DFT results

Within r2SCAN, Rh3Bi2As2 [P21/c] is found to have a DOS at EF with SOC of 0.62 per eV per atom.